First-principles data

| crystal | space group | theory | remark | energy of mixing from YRhP and CeRhP in the I41md structure [meV/atom] |
|---|---|---|---|---|
| CeYRh2P2 | Pc | SOGGA | doubtful: it includes the strain energy of another functional's geometry | 0.946 |